Calculated properties

Mo3SeS5 (Pna21) by HSE06+D3 -> total magnetic moment per atom 0.00 Bohr magnetons per atom
ScGeSi (Cmcm) by r2SCAN meta-GGA -> total magnetic moment per atom 0.00 Bohr magnetons per atom